Simulation summary

Task: estimate the DFT-r2SCAN result for trigonal Y9Al3O2 (P-3m1).
Answer: density of electronic states at εF 0.62 per eV per atom

Q: What does DFT-r2SCAN give for tetragonal Sr2Ni3RhAs4 (P-4m2)?
A: The density of electronic states at εF is 0.57 per eV per atom.

Task: estimate the DFT-r2SCAN result for cubic Mg2PtAg (Fm-3m).
Answer: density of electronic states at εF 0.30 per eV per atom

Q: What does DFT-r2SCAN give for tetragonal LaY4Cu5 (P4/mmm)?
A: The density of electronic states at εF is 0.61 per eV per atom.

Q: What does r2SCAN+rVV10 give for La6SnSb2Te3 (C2/m)?
A: The density of electronic states at εF is 0.38 per eV per atom.

Q: What does DFT-r2SCAN give for Y3Al (Pm-3m)?
A: The density of electronic states at εF is 0.79 per eV per atom.

Task: estimate the DFT-r2SCAN result for orthorhombic Ti3Mn2Ga6 (Pmmn).
Answer: density of electronic states at εF 0.50 per eV per atom

Task: estimate the DFT-r2SCAN result for orthorhombic Mo3B2 (Immm).
Answer: density of electronic states at εF 0.48 per eV per atom

Task: estimate the DFT-r2SCAN result for rhombohedral Sr3BiO6 (R-3).
Answer: density of electronic states at εF 0.63 per eV per atom

Q: What does DFT-r2SCAN give for monoclinic Ca2RuN2 (C2/m)?
A: The density of electronic states at εF is 0.38 per eV per atom.

Q: What does DFT-r2SCAN give for LaRu2Ga2 (I4/mmm)?
A: The density of electronic states at εF is 0.68 per eV per atom.

Task: estimate the DFT-r2SCAN result for Pd3Pt3B2 (Cmcm).
Answer: density of electronic states at εF 0.41 per eV per atom

Q: What does DFT-r2SCAN give for tetragonal Fr4Pa3O10 (I4/mmm)?
A: The density of electronic states at εF is 0.37 per eV per atom.

Q: What does DFT-r2SCAN give for orthorhombic Hf4CuGa3 (Pmm2)?
A: The density of electronic states at εF is 0.69 per eV per atom.

Task: estimate the DFT-r2SCAN result for hexagonal Sc3Ru2RhSn3 (P-62m).
Answer: density of electronic states at εF 0.80 per eV per atom

Q: What does DFT-r2SCAN give for rhombohedral In2Ta2NbSe6 (R32)?
A: The density of electronic states at εF is 0.30 per eV per atom.

Q: What does DFT-r2SCAN give for tetragonal Ca2TaIr4Ga3 (P-4m2)?
A: The density of electronic states at εF is 0.41 per eV per atom.

Q: What does DFT-r2SCAN give for orthorhombic MgCu5Zn7 (Imm2)?
A: The density of electronic states at εF is 0.21 per eV per atom.

Task: estimate the DFT-r2SCAN result for Mn2ZnGe (P4/mmm).
Answer: density of electronic states at εF 0.33 per eV per atom

Q: What does DFT-r2SCAN give for orthorhombic Ca6Pd2Sn (Immm)?
A: The density of electronic states at εF is 0.42 per eV per atom.

Q: What does DFT-r2SCAN give for HfTiIn2 (P4/mmm)?
A: The density of electronic states at εF is 0.60 per eV per atom.

Task: estimate the r2SCAN+rVV10 result for monoclinic KEuGeSe4 (P21/m).
Answer: density of electronic states at εF 0.58 per eV per atom

Q: What does DFT-r2SCAN give for LiTlTeS3 (Cmcm)?
A: The density of electronic states at εF is 0.085 per eV per atom.

Task: estimate the DFT-r2SCAN result for tetragonal La2IrGa12 (P4/nbm).
Answer: density of electronic states at εF 0.20 per eV per atom